Computed values

Calculations on double perovskite La$_2$MgRhO$_6$ with r²SCAN yield a decomposition energy per O$_2$ released of 3.38 eV per molecule and a mass loss as O$_2$ in the first decomposition step of 1.6 %.
Calculations on CsKTe (Pbca) with r²SCAN yield a volume per atom of 45.3 Å³/atom.